r2SCAN+rVV10 predicts that Ba(OH)2·H2O (Pnn2) has a calculated band gap of 4.67 eV.
r2SCAN+U gives BaBiLaMnO6 (P-1) a magnetic moment of 0.00 μB/atom.
r2SCAN0 predicts that α-B2O3 (P3121) has a calculated least direct gap of 10.16 eV, a density of 2.57 g/cm³ and an energy above competing phases of -1962 meV/atom. As measured, it has a density of 2.56 g/cm³ (B2O3-I (hexagonal)).
DFT-PBE predicts that B4RhTi3 (Pmmm) has a formation energy of -0.98 eV/atom.
DFT-r2SCAN gives EuLi2N2NbO2 (Fmm2) a formation energy of -1.86 eV/atom.
DFT-PBE gives MnCl2 (C2/m) a largest atomic moment of 4.32 μB, a magnetisation of 0.00 T and a lead of parallel spins over the best other order of -55 meV per magnetic atom.
DFT-r2SCAN gives SrIn2 (P63/mmc) a density of 5.90 g/cm³, an energy above competing phases of -107 meV/atom, a cohesive energy of 2.82 eV/atom and a states at Fermi level of 0.11 per eV per atom.
DFT-PBE gives Cl3Cr2O3V (Pmmn) a density of 3.10 g/cm³, an energy above competing phases of 40 meV/atom and a cohesive energy of 4.70 eV/atom.
r2SCAN+U gives CsO6W2 (Imma) a formation energy of -2.27 eV/atom.
DFT-HSE06 gives CsLuSn (P4/nmm) a calculated least direct gap of 1.27 eV.
DFT-HSE06 gives wurtzite magnesium telluride a calculated least direct gap of 3.38 eV. Experimentally, MgTe (P63mc) has a band gap of 3.49 eV (β, wurtzite, direct).
DFT-r2SCAN gives CInNi3 (Pm-3m) (without spin polarization) a formation energy of -0.05 eV/atom.
r2SCAN+U gives Cr2CsF6Rb (I422) a magnetic moment of 0.00 μB/atom.
r2SCANh gives Sr2(SeO3)(SeO4) (P-1) a calculated least direct gap of 5.50 eV, a density of 4.36 g/cm³ and an energy above competing phases of 10 meV/atom.
DFT-PBE gives PrIrSi3 (I4mm) a shear modulus of 65 GPa and a Young's modulus of 166 GPa.
DFT-PBE gives Fe2C (Pnnm) a largest atomic moment of 1.57 μB, a magnetisation of 1.32 T, a size of the spin polarisation at Fermi level of 53 % and a lead of parallel spins over the best other order of 89 meV per magnetic atom. In experiments on Fe2C (ε), the saturation moment per atom is 1.15 μB.